## gaseous Fe(mmp)3, mmp: 1-methoxy-2-methyl-2-propoxo
PBE0-D3(BJ) results
energy of the quartet relative to the sextet: 56.4 kJ/mol

## the gas-phase dissociation AsH(NMe2) → As(NMe2) + H
ωB97M-V//ωB97X-D3(BJ) results
remark: not checked against measurements; a ground state's spin is unsure
bond cleavage energy at 0 K: 2.93 eV

## the reaction SiHOH* → SiOH* + H* on Si-terminated Mo3Si(110)
RPBE//rev-vdW-DF2 results
remark: the top lies below the separated reactants or products
energy barrier for the surface reaction from the adsorbed initial state: 0.21 eV

## amorphous InGaZnO4, In atom (bonded to 5 O; to 6 O without the defect; 3.27 Å from the defect) at an O vacancy holding one H (charge -1; as H on metal; the missing O was bonded to 2 In and 1 Zn; nearest metals In at 1.9 Å, Zn at 2.2 Å, In at 2.2 Å, Ga at 3.3 Å and Ga at 3.6 Å)
HSE06 on r²SCAN geometries results
remark: such values missed their lab check, which had only other elements; a learned potential made the glass; it may ionize in a larger cell; metals trap two of the electrons, and in HSE06 such forms are almost never as stable as charge +1; includes a lasting rearrangement of the glass
indium-115 quadrupolar coupling C_Q: -187 MHz

## Ni_5 on the (101) face of α-cristobalite SiO2, single silanol number 4.9 OH/nm², most stable isomer lying flat on the surface
r²SCAN+rVV10 results
remark: may include a change of the surface itself
closest Ni···Ni contact within the cluster: 2.22 Å
min. distance to a surface oxygen atom: 2.02 Å
Bader net charge on the supported cluster (positive = electron-deficient): 0.07 e
μ_spin(cluster), Hirshfeld: 5.9 μB
adhesion energy relative to the free cluster frozen in its supported geometry (positive = bound): 1.79 eV

## dissociation of adsorbed MoO2Br2 into adsorbed MoO2Br and Br on CH3-precovered Mo(110) (7.1 CH3 per nm²), cell cross-section 1.12 nm^2
rev-vdW-DF2 results
remark: this method missed its lab check on clean surfaces' barriers; only an estimate, as no saddle converged
energy barrier for the surface reaction from the adsorbed initial state: 0.60 eV
E_TS − E(gas-phase reactant): -2.47 eV
transition-state energy relative to that on the clean surface, both referenced to the gas phase: 2.71 eV

## amorphous In-Ga-Zn oxide (In:Ga:Zn = 3:1:2), In atom (bonded to 6 O at 2.10 to 2.34 Å), defect-free, quenched sample 3
DFT (r2SCAN) results
remark: such values missed their lab check, which had only other elements; a learned potential made the glass; the sign means little, as η is near 1
indium-115 quadrupolar coupling C_Q: -240 MHz
quadrupolar asymmetry: 0.96

## the aqueous cleavage of the Si-Si bond of Si(SiH3)(PH2)(OH)-SiH3 (a cluster model of silicon with phosphorus) by HF, 3 further explicit waters, etchant at 1 mol/L, associative path
ωB97M-V/SMD//B3LYP-D4 results
remark: this method missed its lab check
Gibbs free energy barrier at 25 °C (largest rise from the reactants or any preceding minimum): 92.8 kJ/mol
common logarithm of the transition-state theory (TST) rate per bond per second in 1 molar etchant at 25 °C: -3.5
per-bond log_10(k_TST/L mol⁻¹ s⁻¹) at 25 °C in the dilute limit: -3.5